Ti2NbVN4 (No. 160) (+1.5% biaxial strain in the (10-10) plane) was studied in GFN1-xTB (tight binding), where its energy relative to the unstrained cell equals 4.300 meV/atom and its mean in-plane stress, positive in tension equals 4.907 GPa.
Within GGA-PBEsol, W2MoSi6 (No. 21) (-3% biaxial strain in the (010) plane, other dimensions held) is found to have an energy relative to the unstrained cell of 48.14 meV/atom and a mean in-plane stress, positive in tension of -20.64 GPa.